## Ti-site co-substituted α-PbO2-type TiO2 (1 Y + 1 P, 8-f.u. cell), lowest-energy configuration found, zero stress
HSE06 on r2SCAN+rVV10 geometries results
remark: the same calculation in r2SCAN+rVV10 missed its lab check; the α-PbO2-type cell is partly reconstructed; these methods wrongly put other TiO2 phases below rutile; the α-PbO2-type cell's phonons weren't tested
energy relative to rutile: -39.1 meV per formula unit

## Dy/F co-substituted TiO2 (α-PbO2 type, 8 f.u., 1 Dy replacing Ti and 1 F replacing O), lowest-energy configuration found, zero stress
HSE06 on r2SCAN+rVV10 geometries results
remark: the same calculation in r2SCAN+rVV10 missed its lab check; the α-PbO2-type cell is partly reconstructed; these methods wrongly put other TiO2 phases below rutile; the α-PbO2-type cell's phonons weren't tested
energy relative to rutile: -15.3 meV per formula unit

## anatase TiO2 with 1 Ti replaced by Te in a supercell of 8 formula units, vanishing stress tensor
LDA results
remark: the same calculation in r2SCAN+rVV10 missed its lab check; these methods wrongly put other TiO2 phases below rutile
energy relative to rutile: 13.0 meV per formula unit

## anatase TiO2 with 3 Ti replaced by Hf in a supercell of 8 formula units, 1 SQS cell, stress = 0
r2SCAN+rVV10 results
remark: this method missed its lab check; these methods wrongly put other TiO2 phases below rutile
energy relative to rutile: 1.2 meV per formula unit

## anatase TiO2 supercell of 16 formula units with 1 Al and 1 Sb substituting for Ti, lowest-energy configuration found, zero stress
PBEsol results
remark: the same calculation in r2SCAN+rVV10 missed its lab check; these methods wrongly put other TiO2 phases below rutile
energy relative to rutile: -24.8 meV per formula unit

## brookite (TiO2)_8 containing 6 substitutional Ge at Ti positions, 1 SQS cell, stress = 0
r2SCAN+rVV10 results
remark: this method missed its lab check; these methods wrongly put other TiO2 phases below rutile; the brookite cell's phonons weren't tested
energy relative to rutile: 121.2 meV per formula unit

## anatase TiO2 with 1 Sc for Ti and 1 interstitial H in 16 formula units, lowest arrangement found, stress-free
HSE06 on r2SCAN+rVV10 geometries results
remark: the same calculation in r2SCAN+rVV10 missed its lab check; the rutile cell can't hold a distortion that may lower it; these methods wrongly put other TiO2 phases below rutile
energy relative to rutile: -79.7 meV per formula unit

## anatase TiO2 co-doped with 1 La substituting for Ti and 1 interstitial H per 8 formula units, lowest-energy configuration found, zero stress
HSE06 on r2SCAN+rVV10 geometries results
remark: the same calculation in r2SCAN+rVV10 missed its lab check; the rutile cell is partly reconstructed; these methods wrongly put other TiO2 phases below rutile
energy relative to rutile: -57.1 meV per formula unit

## Ti-site-substituted TiO2 of α-PbO2 type containing 5 Ge per 8-formula-unit cell, 1 SQS cell, stress = 0
PBEsol results
remark: the same calculation in r2SCAN+rVV10 missed its lab check; these methods wrongly put other TiO2 phases below rutile; the α-PbO2-type cell's phonons weren't tested
energy relative to rutile: 15.0 meV per formula unit

## anatase TiO2 supercell of 8 formula units with 1 N and 1 F substituting for O, lowest-energy configuration found, zero stress
HSE06 on r2SCAN+rVV10 geometries results
remark: the same calculation in r2SCAN+rVV10 missed its lab check; these methods wrongly put other TiO2 phases below rutile
energy relative to rutile: -80.1 meV per formula unit

## anatase TiO2 with 1 Be for Ti and 2 F for O in 8 formula units, lowest arrangement found, stress-free
HSE06 on r2SCAN+rVV10 geometries results
remark: the same calculation in r2SCAN+rVV10 missed its lab check; these methods wrongly put other TiO2 phases below rutile
energy relative to rutile: -35.6 meV per formula unit

## (P, N) co-doped anatase TiO2 (1 P_Ti + 1 N_O in 8 f.u.), lowest-energy configuration found, zero stress
HSE06 on r2SCAN+rVV10 geometries results
remark: the same calculation in r2SCAN+rVV10 missed its lab check; these methods wrongly put other TiO2 phases below rutile
energy relative to rutile: -119.8 meV per formula unit

## anatase-type TiO2 containing 1 oxygen vacancy and 1 Ti-site Sr for every 8 formula units, lowest-energy configuration found, zero stress
PBEsol results
remark: the same calculation in r2SCAN+rVV10 missed its lab check; the anatase cell is probably only metastable; the anatase cell is partly reconstructed; these methods wrongly put other TiO2 phases below rutile
energy relative to rutile: -87.4 meV per formula unit

## (La, F) co-doped anatase TiO2 (1 La_Ti + 1 F_O in 8 f.u.), lowest-energy configuration found, zero stress
LDA results
remark: the same calculation in r2SCAN+rVV10 missed its lab check; the rutile cell is partly reconstructed; these methods wrongly put other TiO2 phases below rutile
energy relative to rutile: -77.5 meV per formula unit

## anatase TiO2 with 1 Ga for Ti and 1 V for Ti in 8 formula units, lowest arrangement found, stress-free
HSE06 on r2SCAN+rVV10 geometries results
remark: the same calculation in r2SCAN+rVV10 missed its lab check; these methods wrongly put other TiO2 phases below rutile
energy relative to rutile: -39.5 meV per formula unit

## Ti-site co-substituted α-PbO2-type TiO2 (4 Sc + 4 Ta, 8-f.u. cell), lowest-energy configuration found, zero stress
LDA results
remark: the same calculation in r2SCAN+rVV10 missed its lab check; these methods wrongly put other TiO2 phases below rutile; the α-PbO2-type cell's phonons weren't tested
energy relative to rutile: -54.1 meV per formula unit